Relaxed structures from a DFT study of these cases:
- a Ga dangling bond (backed by three As) with Si in place of the Ga near the interface of Al2O3 on In0.5Ga0.5As(110)
- a Ga dangling bond (backed by three As) near the interface of Al2O3 on In0.5Ga0.5As(110)

They can include metastable forms and reference structures, such as a clean host or a free molecule. Learned potentials proposed many of the starting structures, and made any amorphous part.

A periodic cell (Al60As54Ga29H3In24O90Si, charge +1, net moment 1 μB), relaxed in r2SCAN:
261
Lattice="11.849 0 0 0 12.4576 0 0.4713 -0.3127 30.4117" pbc="T T T"
As 1.655 4.143 0.129
As 1.625 8.251 0.175
As 7.349 8.277 0.179
As 1.636 0.001 0.3
As 7.81 4.158 0.432
Ga 3.093 6.211 0.477
Ga 9.06 1.916 0.655
Ga 8.885 6.471 0.669
Ga 8.925 10.041 0.734
Ga 2.732 10.316 0.806
As 7.718 12.294 0.8
Ga 2.767 2.118 0.855
H 8.528 12.308 2.08
In 0.221 4.143 2.34
In 0.273 8.234 2.427
In 6.114 4.182 2.497
In 6.051 8.226 2.465
In 0.167 12.373 2.484
As 10.486 2.045 2.63
As 4.456 2.133 2.622
As 4.43 6.178 2.575
As 10.437 6.214 2.558
As 4.4 10.272 2.605
As 10.445 10.256 2.64
In 5.839 12.412 2.695
As 1.731 -0.048 4.615
Ga 9.004 2.029 4.649
As 1.691 4.129 4.566
As 7.667 4.117 4.617
Ga 9.038 6.197 4.633
As 1.741 8.23 4.612
As 7.636 8.251 4.581
As 7.605 -0.046 4.667
Ga 3.062 2.067 4.688
Ga 3.123 6.165 4.651
Ga 3.068 10.318 4.689
Ga 8.995 10.325 4.655
In 0.127 -0.042 6.684
As 10.369 2.023 6.723
In 0.114 4.104 6.659
In 6.069 4.103 6.707
As 4.461 6.167 6.722
As 10.371 6.18 6.722
In 6.059 8.242 6.681
In 0.115 8.254 6.662
As 4.467 10.327 6.725
As 10.373 10.339 6.707
In 6.046 -0.037 6.77
As 4.446 2.041 6.75
As 1.72 -0.046 8.775
As 7.653 -0.043 8.837
Ga 3.068 2.044 8.812
Ga 9.02 2.028 8.809
As 1.692 4.107 8.771
As 7.658 4.098 8.805
Ga 3.07 6.175 8.759
Ga 9.017 6.178 8.802
As 1.71 8.257 8.752
As 7.661 8.254 8.769
Ga 3.08 10.33 8.765
Ga 9.014 10.339 8.769
In 11.972 -0.044 10.847
As 4.466 6.163 10.801
In 6.059 8.234 10.837
In 11.968 8.26 10.832
As 4.485 10.325 10.806
As 10.36 10.337 10.84
In 6.04 -0.027 10.904
As 4.442 2.035 10.896
As 10.363 2.028 10.907
In 6.067 4.093 10.889
In 11.973 4.094 10.877
As 10.374 6.176 10.898
Ga 3.123 6.16 12.845
Ga 3.13 10.321 12.847
Ga 8.919 10.357 12.846
As 1.768 -0.076 12.913
As 1.763 4.092 12.943
As 1.765 8.246 12.886
As 7.582 -0.017 13.023
Ga 3.123 2.018 12.994
Ga 8.99 2.025 12.986
As 7.623 4.113 13.018
Ga 9.001 6.184 12.97
As 7.607 8.244 12.958
In 11.862 -0.118 14.833
In 11.927 8.322 14.878
As 10.265 10.296 14.866
As 4.565 10.408 14.921
As 10.464 2.038 15.009
In 12.05 4.092 15.031
As 4.402 6.159 14.953
As 10.438 6.163 15.024
As 4.474 2.017 15.139
In 6.044 4.094 15.139
In 6.016 8.206 15.056
In 6.262 0.037 15.332
Ga 2.657 6.444 16.654
Si 3.014 10.338 16.682
As 1.684 -0.135 16.895
Ga 8.919 10.272 16.933
Ga 2.868 2.054 17.018
As 7.939 3.827 17.012
Ga 9.026 6.021 17.041
As 1.477 8.582 17.066
As 7.58 8.066 17.174
Ga 9.63 1.758 17.345
As 1.503 4.272 17.309
As 7.82 -0.014 17.46
H 7.164 3.977 18.307
O 3.557 6.636 18.319
O 10.333 9.985 18.285
O 10.845 2.843 18.473
O 3.399 1.456 18.892
O 9.976 5.56 18.877
O 10.508 0.501 18.99
O 4.972 4.067 19.138
Al 11.347 4.46 19.136
Al 10.97 11.345 19.21
Al 2.109 0.134 19.293
Al 3.781 5.287 19.406
O 5.113 9.069 19.511
Al 3.839 7.857 19.557
Al 7.026 8.454 19.602
Al 9.73 9.104 19.725
O 8.041 9.881 19.673
O 0.784 11.195 19.723
O 8.748 7.668 19.889
Al 11.177 1.832 19.975
Al 4.016 2.687 20.003
O 6.258 11.564 20.075
O 2.764 4.085 20.235
O 3.201 11.245 20.172
O 1.115 1.36 20.27
Al 8.986 6.034 20.271
O 2.267 8.351 20.33
O 5.923 2.296 20.42
Al 6.235 4.015 20.398
O 0.689 5.691 20.407
Al 4.854 10.61 20.361
O 7.333 5.395 20.54
O 4.506 6.518 20.508
Al 1.866 10.094 20.515
O 11.285 8.548 20.649
Al 6.302 0.673 20.775
O 10.933 3.606 20.764
O 10.063 10.751 20.758
Al 8.083 11.196 20.769
Al 0.769 7.385 20.911
O 8.037 0.524 21.109
O 6.651 7.968 21.362
Al 1.65 4.608 21.507
Al 5.914 6.328 21.599
O 10.661 1.174 21.678
O 3.539 2.142 21.68
Al 1.85 1.781 21.812
O 5.421 4.508 21.908
O 9.812 5.931 21.887
Al 11.172 9.951 21.974
O 5.213 0.395 22.078
O 1.186 9.966 22.142
O 4.954 10.173 22.114
Al 9.004 1.402 22.237
Al 10.195 4.198 22.267
O 7.747 10.477 22.394
O 1.128 3.196 22.533
O 8.732 3.135 22.614
Al 6.443 9.251 22.555
O 2.613 5.442 22.72
O 0.553 7.071 22.712
O 1.407 0.491 22.967
Al 4.806 1.962 23.011
Al 10.614 7.145 23.023
Al 11.457 0.415 23.065
O 5.184 6.599 23.171
O 10.406 8.875 23.168
Al 4.316 5.028 23.349
O 11.026 11.234 23.296
Al 4.738 11.597 23.256
O 8.932 0.427 23.714
O 11.123 4.389 23.741
Al 1.953 9.661 23.717
O 2.879 8.177 23.824
O 6.437 1.951 23.889
Al 1.953 6.616 23.927
Al 7.945 11.377 23.957
Al 7.576 3.29 24.12
O 4.262 3.412 24.052
O 3.196 10.886 24.145
O 4.074 0.726 24.169
O 6.129 8.732 24.184
O 6.245 11.676 24.189
Al 0.457 2.994 24.324
O 11.168 1.558 24.37
Al 4.515 7.651 24.41
Al 2.329 0.563 24.503
O 10.116 6.718 24.644
Al 10.702 10.028 24.598
O 6.904 4.749 24.651
O 3.589 6.025 24.915
O 0.68 9.669 24.907
O 2.052 2.238 24.968
O 8.849 10.256 24.956
Al 9.491 1.27 25.239
Al 5.985 0.644 25.294
Al 11.224 5.336 25.288
O 8.807 2.912 25.353
O 0.897 6.399 25.401
Al 3.684 2.793 25.594
O 12.081 3.839 25.883
Al 6.543 8.513 25.907
O 7.714 0.453 25.963
Al 3.317 11.031 25.988
O 2.037 -0.205 26.051
O 7.513 7.015 26.075
O 4.808 8.184 26.129
Al 9.262 7.036 26.178
O 5.013 1.81 26.346
Al 6.84 5.313 26.285
O 4.93 11.481 26.306
O 10.761 10.324 26.367
Al 3.769 5.612 26.652
O 2.98 3.99 26.751
O 10.184 5.649 26.78
O 2.509 9.711 26.827
Al 0.641 9.951 26.771
Al 8.974 10.103 26.791
O 10.079 1.415 26.886
O 7.125 9.827 26.927
O 5.363 5.439 27.078
Al 8.977 3.056 27.159
Al 1.171 6.826 27.152
Al 1.313 3.673 27.287
O 9.44 8.378 27.301
O 2.89 6.967 27.438
O 7.725 4.316 27.481
Al 3.726 8.57 27.526
O 12.136 8.284 27.587
Al 7.917 0.344 27.735
Al 5.75 10.743 27.699
Al 1.749 0.316 27.842
O 0.937 1.972 27.831
O 0.73 5.282 27.963
O 0.485 11.455 27.968
O 9.071 11.468 27.986
Al 4.957 1.223 28.096
O 3.393 0.551 28.238
O 6.276 -0.113 28.303
Al 11.078 1.854 28.252
O 8.025 1.998 28.27
O 10.396 3.505 28.323
Al 10.845 5.21 28.37
O 4.724 9.595 28.485
Al 10.658 8.259 28.636
Al 10.715 11.483 28.802
Al 6.941 3.333 28.857
O 5.417 2.586 29.038
O 10.504 6.611 29.366
O 10.689 0.711 29.515
O 10.578 9.816 29.505
H 4.64 5.908 29.747

A periodic cell (Al60As54Ga29H3In24O90Si, charge +2), relaxed in r2SCAN:
261
Lattice="11.849 0 0 0 12.4576 0 0.4713 -0.3127 30.4117" pbc="T T T"
As 1.667 4.141 0.118
As 1.634 8.246 0.17
As 7.348 8.271 0.178
As 1.648 0 0.292
As 7.813 4.151 0.426
Ga 3.102 6.208 0.468
Ga 9.061 1.91 0.65
Ga 8.885 6.466 0.667
Ga 8.925 10.034 0.734
Ga 2.781 2.117 0.845
Ga 2.739 10.313 0.798
As 7.721 12.288 0.797
H 8.534 12.303 2.075
In 0.227 4.138 2.324
In 0.278 8.23 2.417
In 6.122 4.177 2.489
In 6.054 8.222 2.461
In 0.174 12.368 2.471
As 10.494 2.039 2.623
As 4.466 2.129 2.617
As 4.438 6.172 2.568
As 10.445 6.208 2.552
As 4.405 10.268 2.604
As 10.454 10.252 2.636
In 5.845 12.406 2.688
Ga 9.014 2.023 4.638
As 1.7 4.123 4.552
As 7.68 4.111 4.609
Ga 3.13 6.157 4.638
Ga 9.048 6.192 4.623
As 1.752 8.224 4.604
As 7.648 8.246 4.573
Ga 9.005 10.32 4.646
As 1.741 12.405 4.605
Ga 3.07 2.062 4.675
Ga 3.074 10.314 4.683
As 7.616 12.406 4.66
In 0.124 4.096 6.64
In 0.124 8.248 6.644
In 0.138 -0.049 6.667
As 4.459 2.034 6.739
As 10.382 2.015 6.716
In 6.081 4.096 6.691
As 4.474 6.159 6.71
As 10.385 6.173 6.716
In 6.07 8.234 6.665
As 4.482 10.32 6.723
As 10.386 10.334 6.701
In 6.058 -0.042 6.758
Ga 3.087 6.164 8.739
As 1.729 8.248 8.739
As 1.739 -0.052 8.76
As 7.668 -0.051 8.828
Ga 3.085 2.039 8.794
Ga 9.033 2.021 8.794
As 1.708 4.099 8.755
As 7.674 4.09 8.793
Ga 9.03 6.171 8.787
As 7.676 8.246 8.757
Ga 3.09 10.322 8.754
Ga 9.026 10.331 8.755
In 11.983 -0.05 10.816
As 4.488 6.151 10.784
In 6.082 8.218 10.822
In 11.975 8.251 10.799
As 4.513 10.316 10.802
As 10.376 10.331 10.832
In 6.063 -0.029 10.891
As 4.465 2.029 10.884
As 10.381 2.022 10.898
In 6.093 4.084 10.874
In 11.99 4.086 10.852
As 10.389 6.166 10.891
Ga 3.149 6.135 12.819
Ga 3.117 10.31 12.801
Ga 8.943 10.347 12.836
As 1.785 -0.077 12.891
As 1.778 4.08 12.924
As 1.784 8.223 12.865
As 7.631 8.237 12.948
As 7.608 -0.024 13.014
Ga 3.149 2.017 12.971
Ga 9.019 2.017 12.974
As 7.655 4.106 13.011
Ga 9.029 6.178 12.963
In 11.857 -0.118 14.782
In 11.904 8.3 14.804
As 4.436 6.143 14.926
As 10.277 10.292 14.877
As 4.635 10.42 14.91
As 10.477 2.035 15.025
In 12.08 4.074 15.015
As 10.455 6.137 15.044
In 6.055 8.169 15.047
As 4.497 2.028 15.123
In 6.091 4.086 15.134
In 6.319 0.097 15.328
Si 2.84 10.367 16.335
Ga 2.708 6.41 16.622
As 1.708 -0.112 16.875
Ga 8.923 10.264 16.944
Ga 2.915 2.089 17.012
As 7.963 3.811 17.022
As 1.55 8.618 17.018
Ga 9.041 6.008 17.067
As 7.593 8.058 17.178
As 1.516 4.276 17.294
Ga 9.673 1.735 17.376
As 7.837 -0.017 17.468
H 7.165 3.965 18.302
O 3.522 6.635 18.323
O 10.338 9.983 18.288
O 10.887 2.852 18.484
O 3.392 1.457 18.879
O 9.978 5.562 18.889
O 10.528 0.511 18.973
O 4.965 4.065 19.135
Al 11.352 4.472 19.173
Al 10.964 11.345 19.218
Al 2.117 0.128 19.302
Al 3.772 5.281 19.409
O 5.091 9.076 19.486
Al 3.831 7.852 19.562
Al 7.027 8.453 19.603
Al 9.731 9.102 19.73
O 8.042 9.882 19.668
O 0.79 11.198 19.699
O 8.744 7.667 19.891
Al 11.187 1.836 19.991
Al 4.011 2.683 20.006
O 3.201 11.223 20.134
O 6.255 11.56 20.073
O 2.754 4.08 20.233
O 1.122 1.351 20.273
Al 8.979 6.033 20.284
O 2.247 8.343 20.307
O 5.914 2.289 20.414
Al 6.229 4.01 20.401
O 0.678 5.677 20.4
Al 4.855 10.604 20.371
O 7.325 5.393 20.536
O 4.502 6.516 20.501
Al 1.855 10.087 20.508
O 11.288 8.547 20.64
Al 6.296 0.668 20.783
O 10.921 3.601 20.779
O 10.066 10.752 20.756
Al 8.073 11.191 20.775
Al 0.758 7.374 20.918
O 8.033 0.52 21.106
O 6.635 7.97 21.352
Al 1.648 4.599 21.516
Al 5.906 6.324 21.599
O 10.658 1.161 21.674
O 3.533 2.135 21.677
Al 1.847 1.773 21.823
O 5.412 4.505 21.903
O 9.805 5.926 21.895
Al 11.169 9.945 21.98
O 5.194 0.38 22.072
O 1.186 9.962 22.136
O 4.945 10.163 22.113
Al 9 1.396 22.24
Al 10.182 4.193 22.284
O 7.742 10.469 22.394
O 1.121 3.189 22.534
O 8.723 3.127 22.616
Al 6.437 9.245 22.561
O 2.612 5.439 22.718
O 0.547 7.058 22.71
O 1.399 0.48 22.968
Al 4.798 1.95 23.017
Al 10.609 7.134 23.037
Al 11.449 0.407 23.071
O 5.179 6.596 23.168
O 10.402 8.864 23.163
O 11.022 11.223 23.297
Al 4.727 11.587 23.262
Al 4.317 5.021 23.357
O 8.932 0.417 23.712
O 11.12 4.385 23.749
Al 1.949 9.653 23.72
O 2.874 8.168 23.819
O 6.43 1.935 23.883
Al 1.952 6.607 23.934
O 4.254 3.402 24.049
Al 7.942 11.37 23.965
Al 7.562 3.278 24.125
O 3.192 10.875 24.147
O 4.064 0.714 24.169
O 6.125 8.723 24.186
O 6.24 11.666 24.182
Al 0.45 2.987 24.334
O 11.159 1.554 24.368
Al 4.511 7.646 24.412
Al 2.32 0.554 24.507
O 6.883 4.737 24.649
Al 10.696 10.016 24.601
O 10.113 6.712 24.654
O 3.587 6.016 24.915
O 0.673 9.655 24.904
O 2.046 2.23 24.965
O 8.845 10.243 24.955
Al 9.481 1.261 25.242
Al 5.976 0.624 25.302
Al 11.222 5.329 25.3
O 8.796 2.903 25.354
O 0.894 6.391 25.403
Al 3.679 2.786 25.597
O 12.077 3.83 25.891
Al 6.539 8.503 25.91
O 7.712 0.436 25.958
Al 3.314 11.027 25.994
O 2.028 -0.215 26.053
O 7.508 7.004 26.074
O 4.802 8.178 26.129
Al 9.256 7.027 26.189
O 5.011 1.803 26.344
Al 6.832 5.305 26.285
O 4.931 11.479 26.299
O 10.757 10.315 26.367
Al 3.764 5.605 26.656
O 2.975 3.983 26.751
O 10.179 5.639 26.787
O 2.504 9.704 26.826
Al 0.636 9.943 26.773
Al 8.97 10.094 26.794
O 10.073 1.408 26.886
O 7.121 9.82 26.926
O 5.357 5.432 27.081
Al 8.973 3.051 27.161
Al 1.167 6.819 27.157
Al 1.311 3.666 27.298
O 9.434 8.371 27.307
O 2.886 6.96 27.439
O 7.719 4.31 27.48
Al 3.72 8.563 27.528
O 12.131 8.277 27.589
Al 7.916 0.336 27.734
Al 5.747 10.738 27.698
Al 1.744 0.306 27.849
O 0.934 1.962 27.835
O 0.726 5.277 27.967
O 0.48 11.446 27.971
O 9.068 11.46 27.987
Al 4.954 1.216 28.096
O 3.393 0.537 28.229
O 6.274 -0.119 28.3
Al 11.074 1.846 28.251
O 8.018 1.991 28.267
O 10.392 3.497 28.326
Al 10.841 5.202 28.377
O 4.718 9.594 28.482
Al 10.655 8.252 28.64
Al 10.711 11.475 28.805
Al 6.934 3.326 28.856
O 5.41 2.578 29.042
O 10.502 6.604 29.372
O 10.685 0.704 29.516
O 10.576 9.81 29.509
H 4.653 5.908 29.742

A periodic cell (Al60As54Ga29H3In24O90Si, charge +2), relaxed in HSE06:
261
Lattice="11.849 0 0 0 12.4576 0 0.4713 -0.3127 30.4117" pbc="T T T"
As 1.666 4.143 0.139
As 1.64 8.239 0.189
As 7.356 8.263 0.19
As 1.652 -0.001 0.303
As 7.815 4.136 0.426
Ga 3.112 6.203 0.484
Ga 9.07 1.905 0.65
Ga 8.895 6.456 0.667
Ga 8.944 10.021 0.735
Ga 2.739 10.31 0.824
As 7.75 12.277 0.83
Ga 2.781 2.117 0.869
H 8.577 12.291 2.102
In 0.234 4.135 2.342
In 0.286 8.222 2.432
In 6.133 4.17 2.495
In 6.068 8.217 2.473
In 0.181 12.368 2.479
As 10.505 2.037 2.625
As 4.481 2.123 2.629
As 4.457 6.167 2.58
As 10.454 6.202 2.557
As 10.471 10.248 2.64
As 4.423 10.263 2.616
In 5.857 12.401 2.693
Ga 9.022 2.019 4.64
As 1.706 4.119 4.565
As 7.686 4.108 4.614
Ga 3.14 6.153 4.647
Ga 9.055 6.189 4.628
As 1.758 8.219 4.614
As 7.654 8.245 4.584
Ga 9.014 10.318 4.649
As 1.745 12.401 4.612
Ga 3.079 2.057 4.685
Ga 3.084 10.31 4.692
As 7.621 12.403 4.664
In 0.132 4.095 6.649
In 0.146 -0.051 6.673
As 4.473 2.031 6.747
As 10.394 2.013 6.719
In 6.089 4.094 6.694
As 4.489 6.158 6.718
As 10.397 6.171 6.72
In 0.132 8.247 6.652
In 6.078 8.234 6.674
As 4.495 10.319 6.73
As 10.399 10.332 6.705
In 6.067 -0.045 6.762
Ga 3.093 6.165 8.743
As 1.732 8.248 8.744
As 1.742 -0.052 8.766
As 7.671 -0.051 8.834
Ga 3.092 2.038 8.799
Ga 9.041 2.02 8.796
As 1.712 4.099 8.762
As 7.678 4.09 8.793
Ga 9.037 6.171 8.79
As 7.678 8.246 8.765
Ga 3.097 10.322 8.759
Ga 9.033 10.331 8.759
In 11.99 -0.05 10.821
As 4.498 6.154 10.789
In 6.088 8.221 10.829
In 11.983 8.253 10.803
As 4.523 10.318 10.808
As 10.387 10.331 10.838
In 6.068 -0.026 10.895
As 4.474 2.031 10.889
As 10.395 2.022 10.898
In 6.097 4.086 10.869
In 11.997 4.088 10.855
As 10.402 6.168 10.893
Ga 3.153 6.14 12.823
Ga 3.12 10.314 12.805
Ga 8.949 10.351 12.84
As 1.782 -0.073 12.9
As 1.781 4.084 12.928
As 1.783 8.227 12.87
As 7.612 -0.019 13.016
Ga 3.154 2.018 12.977
Ga 9.025 2.021 12.97
As 7.66 4.109 12.999
Ga 9.037 6.182 12.963
As 7.634 8.24 12.954
In 11.86 -0.112 14.794
In 11.908 8.31 14.809
As 4.448 6.144 14.927
As 10.284 10.299 14.884
As 4.661 10.428 14.902
As 10.483 2.043 15.023
In 0.233 4.084 15.012
As 10.463 6.147 15.047
As 4.505 2.033 15.126
In 6.098 4.088 15.113
In 6.062 8.171 15.052
In 6.332 0.112 15.329
Si 2.846 10.372 16.293
Ga 2.717 6.406 16.624
As 1.729 -0.112 16.868
Ga 2.92 2.098 17.017
As 7.951 3.827 17.007
As 1.574 8.628 17.008
Ga 8.93 10.273 16.953
Ga 9.037 6.021 17.067
As 7.594 8.075 17.184
As 1.508 4.276 17.293
Ga 9.662 1.754 17.365
As 7.842 -0.003 17.471
H 7.125 3.983 18.267
O 3.514 6.632 18.33
O 10.334 9.985 18.302
O 10.867 2.852 18.488
O 3.382 1.464 18.882
O 9.964 5.562 18.893
O 10.534 0.508 18.976
O 4.957 4.066 19.141
Al 11.334 4.469 19.176
Al 10.96 11.346 19.231
Al 2.112 0.126 19.304
Al 3.768 5.284 19.417
O 5.081 9.08 19.491
Al 3.823 7.855 19.562
Al 7.022 8.459 19.61
Al 9.722 9.109 19.741
O 8.035 9.886 19.68
O 0.788 11.198 19.698
O 8.738 7.672 19.895
Al 11.182 1.833 19.988
Al 4.001 2.688 20.011
O 3.195 11.219 20.131
O 6.248 11.566 20.079
O 2.747 4.085 20.235
O 1.117 1.349 20.274
Al 8.969 6.038 20.287
O 2.237 8.343 20.302
O 5.907 2.295 20.419
Al 6.215 4.016 20.408
O 0.672 5.682 20.401
Al 4.85 10.607 20.376
O 7.316 5.394 20.539
O 4.498 6.522 20.498
Al 1.849 10.085 20.504
O 11.281 8.548 20.648
Al 6.289 0.674 20.788
O 10.916 3.602 20.778
O 10.063 10.747 20.765
Al 8.06 11.194 20.785
Al 0.751 7.377 20.921
O 8.023 0.521 21.114
O 6.627 7.976 21.355
Al 1.638 4.605 21.513
Al 5.896 6.33 21.598
O 10.651 1.166 21.672
O 3.524 2.138 21.677
Al 1.838 1.779 21.821
O 5.399 4.516 21.9
O 9.799 5.927 21.894
Al 11.17 9.941 21.985
O 5.182 0.386 22.071
O 1.186 9.959 22.134
O 4.941 10.17 22.117
Al 8.997 1.399 22.24
Al 10.178 4.194 22.282
O 7.734 10.474 22.402
O 1.114 3.195 22.528
O 8.721 3.127 22.618
Al 6.43 9.251 22.564
O 2.601 5.441 22.716
O 0.543 7.057 22.708
O 1.39 0.49 22.968
Al 4.789 1.952 23.015
Al 10.609 7.135 23.036
Al 11.44 0.411 23.067
O 5.167 6.595 23.164
O 10.408 8.865 23.172
Al 4.303 5.025 23.349
O 11.027 11.225 23.294
Al 4.721 11.594 23.262
O 8.934 0.42 23.709
O 11.118 4.387 23.742
Al 1.945 9.658 23.721
O 2.866 8.172 23.82
O 6.421 1.938 23.879
Al 1.948 6.61 23.931
O 4.249 3.406 24.042
Al 7.937 11.38 23.972
Al 7.557 3.274 24.127
O 3.184 10.885 24.144
O 4.056 0.718 24.165
O 6.119 8.715 24.183
O 6.234 11.673 24.176
Al 0.445 2.988 24.322
O 11.153 1.56 24.361
Al 4.502 7.644 24.406
Al 2.313 0.558 24.503
O 10.108 6.705 24.648
Al 10.699 10.024 24.602
O 6.887 4.731 24.652
O 3.576 6.018 24.906
O 0.672 9.669 24.904
O 2.042 2.234 24.957
O 8.853 10.258 24.952
Al 9.477 1.268 25.234
Al 5.967 0.627 25.295
Al 11.221 5.329 25.291
O 8.789 2.901 25.354
O 0.889 6.392 25.397
Al 3.674 2.787 25.586
O 7.705 0.436 25.944
O 12.076 3.832 25.877
Al 6.534 8.488 25.905
O 2.023 -0.207 26.048
Al 3.306 11.038 25.992
O 7.506 6.994 26.071
O 4.798 8.167 26.118
Al 9.252 7.019 26.18
O 4.997 1.798 26.335
Al 6.827 5.294 26.285
O 4.926 11.479 26.286
O 10.757 10.306 26.369
Al 3.757 5.607 26.645
O 2.97 3.984 26.739
O 10.176 5.635 26.775
O 2.503 9.709 26.817
Al 0.636 9.943 26.772
Al 8.969 10.087 26.785
O 10.067 1.406 26.877
O 7.12 9.809 26.908
O 5.349 5.43 27.067
Al 8.964 3.043 27.158
Al 1.162 6.816 27.151
Al 1.306 3.664 27.279
O 9.431 8.363 27.293
O 2.88 6.962 27.429
O 7.706 4.295 27.481
Al 3.717 8.564 27.51
O 12.132 8.274 27.585
Al 7.913 0.33 27.716
Al 5.747 10.732 27.674
Al 1.741 0.307 27.845
O 0.93 1.965 27.829
O 0.723 5.27 27.956
O 0.479 11.446 27.964
O 9.062 11.455 27.973
Al 4.948 1.201 28.084
O 3.389 0.519 28.224
Al 11.068 1.844 28.238
O 6.273 -0.13 28.281
O 8.02 1.978 28.262
O 10.387 3.494 28.313
Al 10.839 5.197 28.361
O 4.722 9.587 28.456
Al 10.65 8.247 28.626
Al 10.705 11.471 28.788
Al 6.934 3.305 28.856
O 5.414 2.555 29.031
O 10.5 6.598 29.354
O 10.68 0.7 29.499
O 10.569 9.805 29.492
H 4.663 5.902 29.751
